DFT results

At the r2SCAN level, AgIn₃ in #166 shows an interband imaginary permittivity ε″ at 0.5 eV of 107, an interband imaginary permittivity ε″ at 0.75 eV of 79, an interband imaginary permittivity ε″ at 1 eV of 54, an interband imaginary permittivity ε″ at 1.25 eV of 36, an interband imaginary permittivity ε″ at 1.5 eV of 31 and an interband imaginary permittivity ε″ at 2 eV of 25.
According to r2SCAN, Pd₃Au₇ in #12 has an interband imaginary permittivity ε″ at 0.5 eV of 67, an interband imaginary permittivity ε″ at 0.75 eV of 17, an interband imaginary permittivity ε″ at 1 eV of 18, an interband imaginary permittivity ε″ at 1.25 eV of 20, an interband imaginary permittivity ε″ at 1.5 eV of 18 and an interband imaginary permittivity ε″ at 2 eV of 14.
According to r2SCAN, Y₅AgAu₄ in #123 has an interband imaginary permittivity ε″ at 3 eV of 6.2 and an interband imaginary permittivity ε″ at 5 eV of 6.5.
According to r2SCAN, TaTcSi in #189 has an interband imaginary permittivity ε″ at 3 eV of 29 and an interband imaginary permittivity ε″ at 5 eV of 11.
At the r2SCAN level, La2Au2Zn in P4/mbm shows an interband imaginary permittivity ε″ at 0.5 eV of 90, an interband imaginary permittivity ε″ at 0.75 eV of 52, an interband imaginary permittivity ε″ at 1 eV of 40, an interband imaginary permittivity ε″ at 1.25 eV of 28, an interband imaginary permittivity ε″ at 1.5 eV of 16 and an interband imaginary permittivity ε″ at 2 eV of 9.4.
According to r2SCAN, L21 Ru₂MnGa has an interband imaginary permittivity ε″ at 0.5 eV of 33, an interband imaginary permittivity ε″ at 0.75 eV of 52, an interband imaginary permittivity ε″ at 1 eV of 52, an interband imaginary permittivity ε″ at 1.25 eV of 45, an interband imaginary permittivity ε″ at 1.5 eV of 38 and an interband imaginary permittivity ε″ at 2 eV of 29.
According to r2SCAN, Pd₇In₃ in #12 has an interband imaginary permittivity ε″ at 0.5 eV of 70, an interband imaginary permittivity ε″ at 0.75 eV of 43, an interband imaginary permittivity ε″ at 1 eV of 36, an interband imaginary permittivity ε″ at 1.25 eV of 36, an interband imaginary permittivity ε″ at 1.5 eV of 29 and an interband imaginary permittivity ε″ at 2 eV of 19.
According to r2SCAN, Nb₄SnGeB₂ in #187 has an interband imaginary permittivity ε″ at 3 eV of 18 and an interband imaginary permittivity ε″ at 5 eV of 14.
According to r2SCAN, PtAsS in P213 has an interband imaginary permittivity ε″ at 0.5 eV of 81, an interband imaginary permittivity ε″ at 0.75 eV of 33, an interband imaginary permittivity ε″ at 1 eV of 16, an interband imaginary permittivity ε″ at 1.25 eV of 14, an interband imaginary permittivity ε″ at 1.5 eV of 11 and an interband imaginary permittivity ε″ at 2 eV of 6.5.
At the r2SCAN level, MgHfNi2 in Fm-3m shows an interband imaginary permittivity ε″ at 0.5 eV of 87, an interband imaginary permittivity ε″ at 0.75 eV of 27, an interband imaginary permittivity ε″ at 1 eV of 8.8, an interband imaginary permittivity ε″ at 1.25 eV of 5.2, an interband imaginary permittivity ε″ at 1.5 eV of 4.6 and an interband imaginary permittivity ε″ at 2 eV of 9.5.
According to r2SCAN, Nb₃Mo₂Rh in #65 has an interband imaginary permittivity ε″ at 0.5 eV of 105, an interband imaginary permittivity ε″ at 0.75 eV of 70, an interband imaginary permittivity ε″ at 1 eV of 61, an interband imaginary permittivity ε″ at 1.25 eV of 56, an interband imaginary permittivity ε″ at 1.5 eV of 59 and an interband imaginary permittivity ε″ at 2 eV of 39.
At the r2SCAN level, MoNi₄Pd in #216 shows an interband imaginary permittivity ε″ at 3 eV of 20 and an interband imaginary permittivity ε″ at 5 eV of 6.4.
According to r2SCAN, TaV₅C₄ in #12 has an interband imaginary permittivity ε″ at 0.5 eV of 78, an interband imaginary permittivity ε″ at 0.75 eV of 46, an interband imaginary permittivity ε″ at 1 eV of 35, an interband imaginary permittivity ε″ at 1.25 eV of 34, an interband imaginary permittivity ε″ at 1.5 eV of 28 and an interband imaginary permittivity ε″ at 2 eV of 21.
According to r2SCAN, ordered Ba₀.₅Sr₀.₅La in #99 has an interband imaginary permittivity ε″ at 0.5 eV of 67, an interband imaginary permittivity ε″ at 0.75 eV of 48, an interband imaginary permittivity ε″ at 1 eV of 41, an interband imaginary permittivity ε″ at 1.25 eV of 34, an interband imaginary permittivity ε″ at 1.5 eV of 24 and an interband imaginary permittivity ε″ at 2 eV of 13.
At the r2SCAN level, Ta₂NiRh in #99 shows an interband imaginary permittivity ε″ at 3 eV of 19 and an interband imaginary permittivity ε″ at 5 eV of 12.
At the r2SCAN level, TiTaNb₂Mo in #11 shows an interband imaginary permittivity ε″ at 0.5 eV of 156, an interband imaginary permittivity ε″ at 0.75 eV of 80, an interband imaginary permittivity ε″ at 1 eV of 52, an interband imaginary permittivity ε″ at 1.25 eV of 31, an interband imaginary permittivity ε″ at 1.5 eV of 21 and an interband imaginary permittivity ε″ at 2 eV of 20.
At the r2SCAN level, SrAu₁₀Ga₂ in #69 shows an interband imaginary permittivity ε″ at 0.5 eV of 94, an interband imaginary permittivity ε″ at 0.75 eV of 74, an interband imaginary permittivity ε″ at 1 eV of 57, an interband imaginary permittivity ε″ at 1.25 eV of 41, an interband imaginary permittivity ε″ at 1.5 eV of 29 and an interband imaginary permittivity ε″ at 2 eV of 16.
At the r2SCAN+rVV10 level, NaAuTe in #194 shows an interband imaginary permittivity ε″ at 3 eV of 6.9 and an interband imaginary permittivity ε″ at 5 eV of 6.8.
According to r2SCAN, Y₄CuSn₈ in #25 has an interband imaginary permittivity ε″ at 3 eV of 15 and an interband imaginary permittivity ε″ at 5 eV of 7.7.
According to r2SCAN+U, YAg₃Ni₄O₁₂ in #204 has an interband imaginary permittivity ε″ at 3 eV of 7.8 and an interband imaginary permittivity ε″ at 5 eV of 3.2.
According to r2SCAN, VIr₂Al₈ in #71 has an interband imaginary permittivity ε″ at 3 eV of 21 and an interband imaginary permittivity ε″ at 5 eV of 13.
According to r2SCAN, La2NiN3 in Immm has an interband imaginary permittivity ε″ at 0.5 eV of 6.9, an interband imaginary permittivity ε″ at 0.75 eV of 5.8, an interband imaginary permittivity ε″ at 1 eV of 6.9, an interband imaginary permittivity ε″ at 1.25 eV of 9.1, an interband imaginary permittivity ε″ at 1.5 eV of 7.2 and an interband imaginary permittivity ε″ at 2 eV of 6.7.
At the r2SCAN level, Pd₃Pt in #65 shows an interband imaginary permittivity ε″ at 0.5 eV of 91, an interband imaginary permittivity ε″ at 0.75 eV of 56, an interband imaginary permittivity ε″ at 1 eV of 44, an interband imaginary permittivity ε″ at 1.25 eV of 37, an interband imaginary permittivity ε″ at 1.5 eV of 30 and an interband imaginary permittivity ε″ at 2 eV of 18.
At the r2SCAN level, BaPd4Sn2 in I4/mcm shows an interband imaginary permittivity ε″ at 3 eV of 8.8 and an interband imaginary permittivity ε″ at 5 eV of 5.3.